Simulation summary

crystal; symmetry; case; method; remark; E_vac − E_CBM [eV]
In3Al2P4As; C2; (100) surface, 13.6 Å film; PBEsol; -; 4.01
Ba2O8Zr3(110) slab; No. 12; 5.7 Å film; r2SCAN; -; 1.27
BGeNaO4(100) slab; No. 82; 4.8 Å film; mBEEF; -; 1.41
Cd2S2Te3Zn3(11-20) slab; No. 160; 6.3 Å film; PBEsol; -; 3.77
Pb2S3Se3Sn4(110) slab; No. 10; 7.2 Å film; r²SCAN+rVV10; -; 4.36
BC2CsF8(010) slab; No. 11; 3.8 Å film; HSE06; -; 1.16
CuMgP(110) slab; No. 216; 6.1 Å film; LDA; -; 4.13
Ge2H3Si10; -; 2D form, with Cl for the outermost H; LDA; -; 5.16
S4SnTe; -; neutral missing Sn atom (v_Sn) in a sheet, 36-atom cell; r2SCAN; -; 6.10
IO4Rb(001) slab; No. 88; 9.7 Å film; BLYP; -; 4.63
GaIn3Se4; No. 8; 2D form, 1 layer; r²SCAN+rVV10; doubtful; 4.18
CsHg2InSe4(010) slab; No. 23; 12.6 Å film; HSE06; -; 3.67
Cl2FrI(10-10) slab; No. 166; 10.9 Å film; PBEsol; -; 3.63
Al2As5BGa2(11-20) slab; No. 160; 5.8 Å film; HISS; -; 4.56
HfS4Se4Sn3; No. 8; 2D form, 1 layer; HSE06+D3; -; 5.60
AlCdSSb(11-20) slab; No. 160; 10.6 Å film; N12; -; 3.65
ReO3-type calcium zirconium hexafluoride(001) slab; -; 4.3 Å film; N12; -; 2.77
ScCoP; Pnma; (010) surface, 3.7 Å film; PBEsol; -; 3.41
Cs3Au2Br; P4/mmm; (110) surface, 5.9 Å film; HSE06; -; 1.48
CdHg3Se2Te2(11-20) slab; No. 160; 6.7 Å film; r2SCAN; -; 4.21
As4Ga5N(100) slab; No. 44; 3.8 Å film; BEEF-vdW; -; 3.79
Cd2Hg2ZnSe5; I-4m2; (100) surface, 6.4 Å film; r²SCAN+rVV10; -; 4.38
GdOPZn(11-20) slab; No. 166; 7.8 Å film; HSE06; -; 2.37
ClF2GeK(010) slab; No. 11; 5.9 Å film; r²SCAN+D3(BJ); -; 1.90